First-principles data

Q: What does vdW-DF2 give for HI adsorbed on bare CoSi2(111), ending in a Si-Co-Si trilayer (coverage 0.91 per nm², intact) (remark: not checked against measurements; at best metastable, as a reacted form is lower in r2SCAN+rVV10)?
A: The E_slab+ads − E_slab − E_ads,free is -0.24 eV.

Task: estimate the ωB97X-D3(BJ) result for gaseous MoH(OSiH3)Cp2.
Answer: dipole moment 4.59 D

Q: What does PBE0-D3(BJ) give for the gas-phase reaction Ge(OiPr)2 → Ge(OH)(OiPr) + propene?
A: The transition-state imaginary wavenumber (magnitude) is 1665 cm-1, the dTS(C-H), breaking bond is 1.312 Å, the dTS(O-C), breaking bond is 2.058 Å and the forming O-H bond length in the transition state is 1.340 Å.

Task: estimate the r2SCAN on HSE06 geometries result for interstitial sodium in α-quartz SiO2 [#154] (q = 0, S = 1/2, approximately C1 symmetry) (remark: this charge is never the stable one).
Answer: net unpaired spin on all sodium atoms combined 0.00 electrons, net unpaired spin on all oxygen atoms combined 0.41 electrons and net unpaired spin on all silicon atoms combined 0.58 electrons

Task: estimate the HSE06 result for interstitial phosphorus in cuprite (Cu2O) (remark: this charge state isn't settled).
Answer: shortest P–O bond length, q = +1 1.60 Å, shortest P–O bond length, q = 0 1.61 Å and shortest P–O bond length, q = -1 1.62 Å

Task: estimate the r2SCAN+rVV10 + transition-state theory with a kT/h prefactor result for intact Zn–O bond near the amorphous Al2O3/amorphous InGa3Zn2O8 interface (1.6 Å into the amorphous InGa3Zn2O8 from interface 1, total charge 0, reaction: Zn-O + H2 → Zn-H + H-O) (remark: one path at one site in one model; not checked against measurements).
Answer: decadic logarithm of the forward rate constant in 1/s, corrected for zero-point energy, at 125 °C 7.7 and decadic logarithm of the forward rate constant in 1/s, corrected for zero-point energy, at 400 °C 10.1

Task: estimate the rev-vdW-DF2 result for the reaction Mo(CO)6* + O* → Mo(CO)5* + CO2* on Mo(110) precovered with 4.6 O per nm² (1.75 nm² of surface per periodic cell) (remark: this method missed its lab check on clean surfaces' barriers; the barrier may be too high, as the path starts above the reactants' lowest state; the clean surface's cell may differ in width).
Answer: change in apparent activation energy relative to the clean surface, both measured from the gas phase 0.83 eV

Q: What does rev-vdW-DF2//r2SCAN+rVV10 give for the reaction HfBr2* + F* + HBr(g) → HfBr3* + HF(g) at a top Hf atom (originally bonded to 6 F) on amorphous form of HfF4 (simulation cell with a 1.39 nm² cross-section parallel to the surface) (remark: not checked against measurements; a state may be metastable; one site of one small amorphous model)?
A: The reaction energy for uptake of the ligand is 0.45 eV.

Q: What does PBEsol + Landauer transport give for S at the Σ = 9 (221)[1-10] symmetric tilt grain boundary in fcc Ir (substitutional at Ir site, 2.25 solute atoms/nm²) (remark: the same calculation in r2SCAN missed its lab check on pure metals' clean boundaries; may not be converged)?
A: The segregation-induced change in GB specific resistance is 0.068 fΩ m², the resistance–area product (RA) is 0.678 fΩ m², the R̄ is 57.3 % and the area-normalized Landauer conductance is 0.8445 ×10¹⁵ S/m².

Task: estimate the r2SCAN with semicore states result for a Zn atom (bonded to 5 O at 1.88 to 2.46 Å) in amorphous InGaZnO4 of low density (4.75 g/cm³) (defect-free, quenched sample 2) (remark: such values missed their lab check; a learned potential made the glass).
Answer: ⁶⁷Zn C_Q -29.0 MHz

Task: estimate the harmonic transition-state theory on r2SCAN+rVV10//rev-vdW-DF2 result for the elementary step *RuO(Me-amd) → *Ru(Me-amd) + *O over Ru(10-11) (Me-amd: N,N'-dimethylacetamidinate) (remark: the same calculation in rev-vdW-DF2 missed its lab check on barriers).
Answer: decadic logarithm of the forward rate coefficient in s⁻¹ at 200 °C 9.4, decadic logarithm of the forward rate coefficient in s⁻¹ at 300 °C 10.0, decadic logarithm of the forward rate coefficient in s⁻¹ at 400 °C 10.5 and log10 of the backward rate constant in site⁻¹ s⁻¹ at 300 °C and unit coverages 9.6

Q: What does optB88-vdW//r2SCAN+rVV10 give for the reaction MoO2Cl2 → MoO2Cl2* (between the inhibitors) at a full inhibitor layer of butylphosphonic acid (bound by BuPO3H2 → PC4H10O3* + ½ H2; 5.4 per nm²), less one molecule per cell, on bare W(110) (1.48 nm² cell) (remark: not checked against measurements; the inhibitors move aside, over an unknown barrier; the reference layer relaxed to a lower form)?
A: The final-state energy with products adsorbed, relative to reactants at infinite separation is -2.80 eV.

Q: What does PBEsol on r2SCAN geometries give for the intrinsic fault in the (111) stacking of a random fcc Cu0.75Pd0.25 alloy (in the absence of segregation) (remark: the same calculation in r2SCAN missed its lab check)?
A: The stacking fault energy (SFE) is 61.3 mJ/m².

Q: What does rev-vdW-DF2 give for Mo_Pd in the outermost atomic layer of Pd(100) (remark: this method missed its lab check on pure metals)?
A: The formation energy of substitutional Mo on the Pd site (referenced to the elemental solids) is -0.29 eV and the E_segr from a like site at 3.9 Å depth to this site (negative if exothermic) is 1.02 eV.

Q: What does r2SCAN give for P-4m2 Si3Ge with 3.8×10²⁰ B atoms/cm³ occupying 3.12% of the Ge positions (ordered alloy, neutral dopants in a periodic supercell, undoped r2SCAN lattice parameters, without SOC) (remark: not checked against measurements)?
A: The energy of the conduction valley at 0.33 of the way from Γ to Z relative to the band edge (undoped host) is 0.189 eV and the change on doping in the energy of the conduction valley at 0.33 of the way from Γ to Z relative to the band edge is -0.011 eV.

Q: What does r2SCAN+rVV10 give for a freestanding (112)-oriented tetragonal Hf0.5Zr0.5O2 (P42/nmc) thin film with a thickness of 3 cation layers (orientation given for a 3.6 × 3.6 × 5.2 Å bulk cell, Hf planes alternating with Zr planes, adsorbate-free, no symmetry breaking allowed) (remark: not checked against measurements; keeps its phase only while its symmetry is held)?
A: The layer-resolved ECoN averaged over both slab faces, cation layer 1 from the surface is 4.8 and the layer-resolved ECoN averaged over both slab faces, cation layer 2 from the surface is 4.7.

Task: estimate the scalar-relativistic r2SCAN result for an isolated neutral Al–Hf atom pair (interaction energy as a fraction of the bare internuclear repulsion, lowest state identified) (remark: not checked against measurements; lacks spin-orbit coupling, which matters here).
Answer: Coulomb screening factor for atoms 0.9 Å apart 0.0116, Coulomb screening factor for atoms 1 Å apart 0.00842, Coulomb screening factor for atoms 1.1 Å apart 0.00608, Coulomb screening factor for atoms 1.2 Å apart 0.00433, Coulomb screening factor for atoms 1.3 Å apart 0.00307 and Coulomb screening factor for atoms 1.4 Å apart 0.00217

Q: What does PBEsol give for a free-standing [110] nanowire (d = 0.66 nm) of CoAl [#221] (wire stoichiometry Al6Co6, 12-atom 1D unit cell, axial current, 300 K, resolved by projection on spheres around the atoms)?
A: The fraction of the ballistic conductance carried by undercoordinated atoms is 99.0 %.

Task: estimate the r2SCAN+rVV10 result for a free-standing TiO2(110) thin film (rutile, P42/mnm, 4 cation layers) (2×1 supercell, 1 H2O adsorbed on each surface per 38 Å² cell) (remark: not checked against measurements).
Answer: cation sublattice layer spacing L1–L2 (L1 at the surface, both faces averaged) 3.247 Å and cation sublattice layer spacing L2–L3 (L1 at the surface, both faces averaged) 3.331 Å

Task: estimate the LDA result for ML GeSe (structure type: SnS) (ε_biaxial = -2%, optimised from a polar initial guess) (remark: not checked against measurements).
Answer: VBM energy with the top-side vacuum level set to zero -4.051 eV and CBM vs. vacuum (top surface) -3.577 eV

Q: What does LAK on r2SCAN geometries give for an O atom (neighbours Ga at 1.82 Å (which has 3 O), Ga at 2.01 Å (5 O), In at 2.28 Å (6 O), Zn at 2.28 Å (4 O); 5.49 Å from the defect) at an O vacancy (charge +1; the missing O was bonded to 1 Ga and 3 Zn; nearest metals Zn at 2.1 Å, Zn at 2.2 Å, Zn at 2.5 Å, Ga at 2.5 Å and Ga at 3.1 Å) in amorphous In-Ga-Zn-O (In:Ga:Zn = 1:3:6) (remark: not checked against measurements; a learned potential made the glass; this form is never the stable one in HSE06)?
A: The ¹⁷O a_iso is -24.3 MHz, the smallest-magnitude ¹⁷O A-tensor principal component is -12.3 MHz, the ¹⁷O hyperfine coupling Ayy (intermediate-magnitude principal value) is -12.7 MHz and the largest-magnitude ¹⁷O A-tensor principal component is -47.8 MHz.

Task: estimate the optB88-vdW//r2SCAN+rVV10 result for the reaction O-H* + MoO2Cl2 → O-MoO2Cl* + HCl at a full inhibitor layer of hexamethyldisilazane (bound by SiMe3(NHSiMe3) + H* → SiC3H9* + SiC3H11N; 2.7 per nm²) on amorphous Al2O3 with 7.2 OH per nm² (1.11 nm² cell) (remark: not checked against measurements; one patch of a glass that a learned potential made; the slab has a lower form).
Answer: ΔE, separated reactants → separated products 0.20 eV

Task: estimate the r2SCAN + SOC result for alpha-Ti3SiC2 (remark: not checked against measurements).
Answer: G/A (ballistic) across (0001) 0.451 ×10¹⁵ S/m², G/A (ballistic) across (10-10) 0.465 ×10¹⁵ S/m², G/A (ballistic) across (11-20) 0.468 ×10¹⁵ S/m², G/A (ballistic) across (10-11) 0.474 ×10¹⁵ S/m² and orientation-averaged ballistic conductance per unit area 0.488 ×10¹⁵ S/m²

Task: estimate the HSE06 result for interstitial arsenic in ZnSe.
Answer: shortest As–Zn bond length, q = +1 2.32 Å, shortest As–Zn bond length, q = 0 2.34 Å and shortest As–Zn bond length, q = -1 2.31 Å